Q: What does r2SCAN+U give for La2NiO3F2 in Cccm?
A: The distance to the convex hull is 108 meV atom⁻¹ and the mass per unit volume is 6.59 g/cm³.

Task: estimate the HSE result for the (101̄0) surface plane of trigonal SnZnMgF₆ in P312 (top layer half a layer of SnF₂, then Zn, from the bulk band edges).
Answer: ionization potential 6.78 eV

Q: What does r²SCAN give for the (103) surface of SmMn2Si2 in I4/mmm (ending in Mn over Si)?
A: The out-of-plane displacement of outer manganese atoms (positive away from the slab centre) is -0.13 angstrom.

Task: estimate the r2SCAN with HSE06 band edges result for Sn_C in 3C-SiC.
Answer: photoluminescence linewidth at 300 K for recombination of a valence-band hole with the defect in charge state 0 0.39 eV

Task: estimate the r2SCAN with HSE06 band edges result for As_Si in larnite (Ca₂SiO₄).
Answer: photoluminescence linewidth at 300 K for recombination of a valence-band hole with the defect in charge state -1 0.84 eV

Task: estimate the r²SCAN result for the (101̄0) surface plane of hexagonal FeGe in P6/mmm (top layer half a layer of FeGe, then Ge).
Answer: specific surface energy 1.28 J m⁻²

Q: What does r2SCAN with HSE06 band edges give for P_Si in monoclinic Sc₂BaSi₃O₁₀ in P2₁/m (Wyckoff 4f, x = 0.3, y = 0.55, z = 0.71, most favourable chemical potentials for this defect) (remark: further charges may be stable)?
A: The ΔH_f (E_F = E_VBM + E_g/2) is 0.05 eV.

Task: estimate the r²SCAN result for the (001) surface plane of tetragonal Al₄ScY₃ in P4/mmm (top layer Al, then Y, Al, Y, Al and Sc and, on the other side, top layer Y, then Al and Sc).
Answer: surface energy averaged over both terminations 1.46 J m⁻² and mean surface stress (f_xx + f_yy)/2 (tension positive) 0.7 N/m